Simulation summary

Calculations on ZnCsP in P6₃/mmc with GGA-PBEsol yield a mean electron effective mass of 0.32 electron masses.